Simulation summary

LC-ωPBE-D3(BJ)/SMD//B3LYP-D4 predicts that Si(NH<sub>2</sub>)<sub>2</sub>NH(SiH<sub>2</sub>NH)<sub>3</sub> ring (cluster model of silicon nitride) + F⁻ in water, cleavage of the Si-N bond of Si(NH<sub>2</sub>)<sub>2</sub>-NH (plus 3 explicit H2O, etchant conc. 1 M, proceeding associatively) (remark: this method missed its lab check; ωB97M-V's Si-N barriers are far below those from measured etch rates) has a Gibbs energy barrier at 25 °C (largest rise from the reactants or any minimum reached first) of 92.6 kJ/mol and a log10 of the Eyring rate per bond in s⁻¹ (25 °C, 1 mol/L of etchant) of -3.4.
ωB97M-V/SMD//B3LYP-D4 gives the second intermediate in V–O bond cleavage of VO(OH)<sub>2</sub>-OVO(OH)<sub>2</sub> (V<sub>2</sub>O<sub>5</sub> cluster model) by HF in water (3 further explicit waters, etchant at 1 mol/L, a path on which the metal first binds the new group; at this point: with the bond whole and a new group other than water on the metal) a V-O Wiberg bond order (bond to the leaving group) of 0.65, an intrinsic atomic orbital charge on the central V of 1.48 e, an intrinsic atomic orbital charge on the leaving O of -0.81 e and a V-F Wiberg bond order (new bond) of 0.60.
PBEsol ΔSCF on r2SCAN+rVV10 geometries gives an O atom (bonded to 2 Si and Ge of the surface) of reacted O2 (split into O (on Si) and O (on Ge and Si)) on clean p(2×2)-reconstructed Si<sub>0.5</sub>Ge<sub>0.5</sub>(100) surface with asymmetric dimers (adsorbed at an areal density of 0.82/nm²) (remark: not checked against measurements; one random arrangement of the alloy; other products may be lower) a core-level O 1s binding-energy shift (relative to O bonded to 2 H in gaseous H2O) of -3.32 eV.
transition-state theory on PBEsol gives a single Ir adatom on monolayer h-BN under 1.5% of biaxial tension (remark: the same calculation in r2SCAN+rVV10 missed its lab check on barriers; functionals disagree on its spin; the prefactor is assumed, and may be tenfold off) a rate per path of hopping in the easiest direction (25 °C) of 3.1e+07 s⁻¹, a rate per path of hopping in the easiest direction (100 °C) of 4.5e+08 s⁻¹, a rate per path of hopping in the easiest direction (250 °C) of 1e+10 s⁻¹ and a rate per path of hopping in the easiest direction (400 °C) of 6.3e+10 s⁻¹.
LAK on r2SCAN geometries gives an In atom (bonded to 6 O; 3.97 Å from the defect) at interstitial H (charge -1; as H on metal; nearest metals Zn at 1.7 Å, Zn at 1.8 Å, Zn at 2.8 Å, Zn at 3.0 Å and In at 3.0 Å) in a-InGaZnO (In:Ga:Zn = 1:1:2) (remark: such values missed their lab check, which had only other elements; a learned potential made the glass; usually not the lowest form at this charge) a quadrupole coupling C_Q of ¹¹⁵In of 248 MHz.
LDA on PBEsol geometries gives randomly placed In atoms on Ru sites in RuAl [Pm-3m] (11.8 per 100 lattice sites, or 24% of the Ru sites) a density of states at the Fermi level of 0.32 states/(eV atom).
DD-r2SCAN predicts that an Al–O defect pair (Al<sub>Ga</sub>–O<sub>i</sub>) in indium gallium zinc oxide (InGaZnO<sub>4</sub>) [P2/m] (ordered cation arrangement, net magnetization 1 μB (q = +1), 0 μB (q = 0)) (remark: from an extrapolated curve; such barriers missed their lab check, and real ones can be far lower) has a Marcus capture barrier (electron capture at charge +1) of 0.31 eV, a classical capture barrier from the configuration-coordinate curves (hole capture at charge 0) of 0.00 eV and a Marcus capture barrier (hole capture at charge 0) of 0.01 eV.
r2SCAN+rVV10//rev-vdW-DF2 predicts that the elementary step SiH<sub>3</sub>Cl* → SiH<sub>3</sub>* + Cl* on CoSi(100) (Co/Si termination) precovered with 1.9 ethylcyclopentadienyl (EtCp) per nm² (surface cell area 1.56 nm²) (remark: not checked against measurements; it may split as it lands; the slab's lower magnetic state isn't used) has a reaction energy (each species adsorbed separately) of -0.28 eV.
HSE06 gives a Ca–Fe defect pair (CaGa–FeGa) in beta-Ga<sub>2</sub>O<sub>3</sub> [C2/m] (charge +1, spin 3/2, on the Ga site with 6 O at a mean 2.00 Å and the Ga site with 6 O at a mean 2.00 Å, about C1 symmetry, nucleus: O with 1 Fe at 1.83 Å and 2 Ga at 1.90 to 2.02 Å, 1.83 Å from the atom with the most spin) (remark: the ground state is unsure) a principal ¹⁷O hyperfine value (smallest in size) of -6.84 MHz, a principal ¹⁷O hyperfine value (middle in size) of 6.88 MHz, a principal ¹⁷O hyperfine value (largest in size) of -20.2 MHz and a core-polarization part of the isotropic ¹⁷O hyperfine coupling of 1.23 MHz.
r2SCAN+rVV10 with HSE06 band edges gives W in an interstitial position (W<sub>i</sub>) in 2H-MoTe<sub>2</sub> (remark: a lower state may be missing; a further charge may be stable; a charge may not be stable) a highest stable charge of 2 e.
PBEsol predicts that a 5-atom Re cluster on bare β-Si<sub>3</sub>N<sub>4</sub>(0001) (lowest total energy among the structures sampled, no cluster-surface reaction) (remark: the same calculation in r2SCAN+rVV10 missed its lab check; the program warned about an electronic state; the surface is metastable, as it has a lower form; the flat form isn't level) has an energy to detach one atom as an isolated adatom of -0.21 eV.
r2SCAN+rVV10 predicts that HMDS adsorption on bare Al(111) (intact molecule, surface coverage 0.91 nm^-2) has a deformation energy of the surface of -0.01 eV, a deformation energy of the adsorbate of 0.03 eV, an interaction energy of the deformed adsorbate and surface of -0.53 eV and a nonlocal dispersion term of the adsorption energy of -0.41 eV.